DFT results

adsorbate-free C54-TiSi2(001) with respect to amorphous SiO2 with 4.1 surface OH groups/nm², initial uptake of HfCl4 after the inhibitor (dimethylamino)trimethylsilane (100 Pa; a full layer wherever it stays), 10 Pa precursor partial pressure by transition-state theory on rev-vdW-DF2//r2SCAN+rVV10 (no better than guessing on published processes) (remark: this method missed its lab check on sticking probabilities; first steps on ideal surfaces, not a film's selectivity; one patch of a glass that a learned potential made; the slab has a lower form; this approach missed its lab check on selectivity; uptake on SiO2 may be too high; uptake on TiSi2(001) is rough) => log10 of the uptake rate ratio, TiSi2(001) versus SiO2, 150 °C 16.4, log10 of the uptake rate ratio, TiSi2(001) versus SiO2, 250 °C 14.3